ClK₃SSeTe(1 0 0) in Pm, no. 6 by r2SCAN+rVV10 (remark: may be polar) -> surface energy 0.31 J/m²
Ca₂Pd₂Zn intermetallic in Immm, no. 71, (0 0 1) surface by DFT (r2SCAN) -> surface energy 0.80 J/m²
Be7SiN6 in P-4m2, (100) surface by DFT (r2SCAN) -> surface energy 2.13 J/m²
WC-type hafnium monosulfide(20-21) in P-6m2, no. 187 by DFT (r2SCAN) -> surface energy 1.88 J/m²
GeMgTe₂(10-14) in R-3m, no. 166 by r2SCAN+rVV10 -> surface energy 0.36 J/m²
ordered Zr₀.₇₅Ti₀.₂₅O₂(1 0 5) in I-42m, no. 121 by r2SCAN+rVV10 -> surface energy 1.69 J/m²
Ge2Te3 in R-3m, (11-26) surface by r2SCAN+rVV10 -> surface energy 0.39 J/m²
K₄AuO (potassium gold oxide) in Cmcm, no. 63, (0 2 1) surface by r2SCAN+rVV10 -> surface energy 0.23 J/m²
ferroelectric LiNbO3 in R3c, (11-23) surface by DFT (r2SCAN) -> surface energy 1.18 J/m²
LiY₂AlB₈ (lithium yttrium aluminum boride) in Amm2, no. 38, (1 2 0) surface by DFT (PBEsol) -> surface energy 2.15 J/m²
WC-type chromium monocarbide(21-31) in P-6m2, no. 187, NM calculation by DFT (r2SCAN) -> surface energy 3.51 J/m²
PtZn₄ intermetallic in Cm, no. 8, (0 0 1) surface by DFT (r2SCAN) -> surface energy 1.19 J/m²